{"formula": "methylated amorphous SiO2 (a model of SiOCH), with 2.8 Si-CH3 and 1.4 OH per nm², carrying the product of O-H* + CoCp2 → O-Co(C5H5)* + CpH", "case": "reaction Co(C5H5)* + H2 → CoH* + CpH, 1.45 nm² periodic slab, gas held at 10 Pa", "xc": "transition-state theory on r2SCAN+rVV10", "remark": "not checked against measurements; a spin crossing wasn't calculated; one patch of a glass that a learned potential made; the precursor's own reaction is doubtful; the product can fall back, so it assumes a further step that takes 1 s; the slab may have a lower form", "base-10 logarithm of the per-site net rate in s⁻¹ at 150 °C, assuming no competing reactions": -15.6, "base-10 logarithm of the per-site net rate in s⁻¹ at 250 °C, assuming no competing reactions": -13.0, "base-10 logarithm of the per-site net rate in s⁻¹ at 350 °C, assuming no competing reactions": -9.8, "base-10 logarithm of the per-site net rate in s⁻¹ at 450 °C, assuming no competing reactions": -7.5}
{"formula": "TiN(111), with a full layer of O in the places of the next N, and H on one O in three, carrying the product of O-H* + Ru(EtCp)(NC4H4) → O-Ru(EtCp)* + pyrrole", "case": "reaction Ru(EtCp)* + H2 → RuH(EtCp)* + H* (with that H on an atom that held the fragment), 0.93 nm² periodic slab, gas held at 10 Pa", "xc": "transition-state theory on optB88-vdW//r2SCAN+rVV10", "remark": "not checked against measurements; the precursor's own reaction is doubtful", "Arrhenius activation energy of the surface reaction starting from the adsorbed state at 250 °C [eV]": 0.68, "log10 k_fwd (k_fwd in s⁻¹, adsorbed reactant) at 250 °C": 4.8, "log10 of the gross forward rate per site in s⁻¹ at 250 °C, not corrected for the reverse reaction": -2.8}
{"formula": "amorphous HfO2 with 6.7 OH per nm²", "case": "reaction O-H* + Hf(OiPr)4 → O-Hf(OiPr)3* + iPrOH (Hf(OiPr)4 = tetraisopropoxohafnium), 2.39 nm² cell", "xc": "r2SCAN+rVV10", "remark": "one patch of a glass that a learned potential made", "H–O separation at the saddle point for the bond that forms [Å]": 1.17, "Hf–O separation at the saddle point for the bond that forms [Å]": 2.12, "O–H separation at the saddle point for the bond that breaks [Å]": 1.26, "Hf–O separation at the saddle point for the bond that breaks [Å]": 2.18, "TS imaginary frequency (lower bound) [cm⁻¹]": 829, "zero-point correction to the TS energy referenced to the separated reactants [eV]": 0.02}
{"formula": "bare Ru(0001) slab", "case": "HfCl4 adsorbed on a full inhibitor layer of (dimethylamino)dimethyl(octyl)silane (bound by SiMe2(nOct)(NMe2) → SiC12H28N* + ½ H2; 1.9 per nm²), in-plane cell area 1.57 nm²", "xc": "rev-vdW-DF2//r2SCAN+rVV10", "remark": "not checked against measurements; it binds more strongly between the inhibitors; the inhibitors move aside, over an unknown barrier", "molecular ΔE_ads (negative for binding) [eV]": -0.50}